First-principles data

## a free-standing (011) film of 8 cation layers cut from polar orthorhombic (Pca21) Hf0.5Zr0.5O2, polar axis c, Hf and Zr in alternate planes, with 3 × (O replaced by NH) on each face per 37 Å² cell
r²SCAN on r²SCAN+rVV10 geometries results
remark: not checked against measurements; includes the effect of the field from its faces' net charge; it may have no barrier to the lower form; rough, as the bare film leaves this phase; only metastable
surface functionalization energy per O replaced by NH (from the bare film, reactant NH3, byproduct H2O, negative if downhill): 1.325 eV

## a free-standing (011) film of 8 cation layers cut from polar orthorhombic (Pca21) HfO2, polar axis c, with 1 × (O replaced by NH) on each face per 37 Å² cell
PBEsol on r²SCAN+rVV10 geometries results
remark: not checked against measurements; includes the effect of the field from its faces' net charge; it may have no barrier to the lower form; rough, as the bare film leaves this phase; only metastable
surface functionalization energy per O replaced by NH (from the bare film, reactant NH3, byproduct H2O, negative if downhill): 1.840 eV

## freestanding ZrO2 membrane with (101) faces and 8 cation layers, derived from the polar oIII polymorph (Pca2_1), polar axis c, in-plane lattice relaxed, with areas as cut, with 1 × (OH⁻ added on the positive face and H⁺ added on the negative face) per 37 Å² cell
r²SCAN+rVV10 results
remark: not checked against measurements; rough, as the bare film leaves this phase
H2O adsorption energy per pair of charges placed on the faces, relative to the clean slab (negative if exothermic): -3.283 eV